Simulation summary

LAK run on PtRhFeV (space group Pmmm), 12 GPa (remark: doubtful) finished: electronic density of states near the Fermi level (within about 0.2 eV) = 0.455 states/eV per atom, Fermi-surface average of vF = 4.150 10⁵ m/s, spin polarization near EF = -71.92 %, highest spin magnetic moment among all atomic sites = 3.236 μB
DFT (PBEsol) run on β-ZrSi (space group Cmcm), -3% uniaxial strain along [001] finished: electronic density of states near the Fermi level (within about 0.2 eV) = 0.259 states/eV per atom, Fermi-surface average of vF = 5.089 10⁵ m/s, E_strained − E_unstrained = 9.830 meV atom⁻¹, axial stress under uniaxial loading (tensile positive) = -6.236 GPa
PBEsol+SOC run on FeTe (space group Fm3̄m), using the GaTe cell parameters finished: electronic density of states near the Fermi level (within about 0.2 eV) = 2.878 states/eV per atom, highest spin magnetic moment among all atomic sites = 3.088 μB, maximum absolute local orbital moment = 0.222 μB [experiment: unstrained FeTe (P4/nmm): ordered moment = 2 μB (for Fe)]
HSE06 hybrid DFT run on Au₃Sr (space group R3̄m) finished: electronic density of states near the Fermi level (within about 0.2 eV) = 0.275 states/eV per atom, Fermi-surface average of vF = 9.077 10⁵ m/s
rMS-RPBEl run on NiTi₆S₂ (space group P6̄2m) finished: electronic density of states near the Fermi level (within about 0.2 eV) = 0.507 states/eV per atom
r2SCAN meta-GGA run on ordered SrHf₀.₅Zr₀.₅Sb₂ (space group P2/m) finished: electronic density of states near the Fermi level (within about 0.2 eV) = 0.168 states/eV per atom
WC run on TaRu2Ni3Al4 (space group P4mm) finished: electronic density of states near the Fermi level (within about 0.2 eV) = 0.545 states/eV per atom
HSE06 hybrid DFT run on Pt2In (space group P63/mmc), on the lattice of Ni2In finished: electronic density of states near the Fermi level (within about 0.2 eV) = 0.186 states/eV per atom
rSCAN run on Rh2TiGe (space group Fm-3m) finished: electronic density of states near the Fermi level (within about 0.2 eV) = 1.236 states/eV per atom, Fermi-surface average of vF = 1.796 10⁵ m/s
DFT-LDA run on Al₂CuMo (space group P4/mmm), -1.2% (100) biaxial strain finished: electronic density of states near the Fermi level (within about 0.2 eV) = 0.625 states/eV per atom, Fermi-surface average of vF = 3.372 10⁵ m/s, E_strained − E_unstrained = 2.778 meV atom⁻¹, mean biaxial stress (tension positive) = -2.820 GPa
mBEEF run on Ga₆ScY (space group P4/mmm) finished: electronic density of states near the Fermi level (within about 0.2 eV) = 0.394 states/eV per atom
TM run on Al₂Pt₃Cu₃Ni₂ (space group Pm), using the Ni₂Cu₃Ag₃Al₂ cell parameters finished: electronic density of states near the Fermi level (within about 0.2 eV) = 0.682 states/eV per atom, spin polarization near EF = -34.37 %, highest spin magnetic moment among all atomic sites = 0.683 μB
r2SCAN meta-GGA run on NiTaGe (space group P4/nmm) finished: electronic density of states near the Fermi level (within about 0.2 eV) = 0.755 states/eV per atom
DFT (PBEsol) run on Ba₃S (space group Cmme) finished: electronic density of states near the Fermi level (within about 0.2 eV) = 0.906 states/eV per atom
LAK run on PdNiInBi (space group P4mm) finished: electronic density of states near the Fermi level (within about 0.2 eV) = 0.424 states/eV per atom, Fermi-surface average of vF = 5.814 10⁵ m/s
r2SCAN-L run on Pt₆MnCr (space group P4/mmm), +2% (110) biaxial strain finished: electronic density of states near the Fermi level (within about 0.2 eV) = 1.161 states/eV per atom, spin polarization near EF = 40.72 %, highest spin magnetic moment among all atomic sites = 3.982 μB
r2SCAN+rVV10 run on Sn₆Au₃Pd (space group P3m1), -2.4% (0001) biaxial strain (remark: doubtful: the average over energy may be far from the value at the Fermi level itself, and can even change the other way) finished: electronic density of states near the Fermi level (within about 0.2 eV) = 0.409 states/eV per atom
r2SCAN+rVV10 run on Sn₄Ir (space group Ccce) finished: electronic density of states near the Fermi level (within about 0.2 eV) = 0.358 states/eV per atom
HSE06 hybrid DFT run on InMn₂WB₄ (space group Pmmm) finished: electronic density of states near the Fermi level (within about 0.2 eV) = 0.290 states/eV per atom, spin polarization near EF = -21.69 %, highest spin magnetic moment among all atomic sites = 2.821 μB
HSE12s run on AgCu₂Zn (space group P4/mmm) finished: electronic density of states near the Fermi level (within about 0.2 eV) = 0.224 states/eV per atom, Fermi-surface average of vF = 13.58 10⁵ m/s, Voigt–Reuss–Hill shear modulus = 36.85 GPa, E_VRH = 98.41 GPa, elastic constant C11 = 124.4 GPa, elastic constant C12 = 86.66 GPa
r2SCAN meta-GGA run on Al₆Ga₂Ir (space group P6̄2m) finished: electronic density of states near the Fermi level (within about 0.2 eV) = 0.277 states/eV per atom, Voigt–Reuss–Hill shear modulus = 41.92 GPa, E_VRH = 109.2 GPa, elastic constant C11 = 182.4 GPa, elastic constant C12 = 54.84 GPa, elastic constant C13 = 69.14 GPa
HSE06 hybrid DFT run on AgRh₈ (space group I4/mmm) finished: electronic density of states near the Fermi level (within about 0.2 eV) = 0.822 states/eV per atom
DFT-LDA run on Ru₂MoTi (space group P4/mmm) (remark: doubtful: the average over energy may be far from the value at the Fermi level itself, and can even change the other way) finished: electronic density of states near the Fermi level (within about 0.2 eV) = 0.776 states/eV per atom
mTASK run on Cu₂NiTaTi (space group P4/nmm), -3.6% (110) biaxial strain finished: electronic density of states near the Fermi level (within about 0.2 eV) = 0.480 states/eV per atom